Simulation summary

compound	space group	system	method	remark	result
TiGeO4	Cmmm	-	Meep, on r2SCAN with the gap of HSE06	-	efficiency of a flat lens's zone at 633 nm 41.1 %
Sr4Ti5Si4O22	C2/m	-	Meep, on r2SCAN with the gap of HSE06	-	efficiency of a flat lens's zone at 633 nm 24.4 %
AgBiOTe	P4/nmm	-	Meep, on r2SCAN+rVV10 with the gap of HSE06	-	efficiency of a flat lens's zone at 633 nm 11.6 %
Ti3Sn7O20	Cmmm	-	Meep, on r2SCAN with the gap of HSE06	-	efficiency of a flat lens's zone at 633 nm 31.5 %
Ba2SrTi2O7	I4/mmm	-	Meep, on r2SCAN with the gap of HSE06	-	efficiency of a flat lens's zone at 633 nm 38.7 %
GeSe2	Fdd2	gap: HSE06, wavelength: 633, pitch: 285, height: 316	an index that was given by hand	with an index that was given by hand	efficiency of a flat lens's zone at 633 nm 80 %; film's refractive index n at 633 nm 3.00; film's extinction coefficient k at 633 nm 0.00
Mg2ZnAs2	P3m1	-	Meep, on r2SCAN with the gap of HSE06	-	efficiency of a flat lens's zone at 633 nm 33.2 %
BiAuO2	P21/m	gap: HSE06, wavelength: 633, pitch: 285, height: 316	an index that was given by hand	with an index that was given by hand	efficiency of a flat lens's zone at 633 nm 66 %; film's refractive index n at 633 nm 2.60; film's extinction coefficient k at 633 nm 0.00